Computed values

compound, system, theory, remark, average length of the stretching bonds [Å], "k∥ (Cartesian, interatomic, along the bond) [eV/Å²]", contrib. of named motion to band [%]
alpha-cristobalite SiO2 (101) surface carrying 4.9 × 10¹⁴ single silanols/cm², "band of the Si-O stretch of OH bonded to Si (mixed with the motion of the slab's own bonds; 2 modes per cell) at the reacting site after the step O-H* + Si(nPr)Cl3 → O-SiCl3* + C3H8, supercell cross-section 1.6 nm²", r²SCAN+rVV10, the product may have lower forms, 1.621, 27.8, 76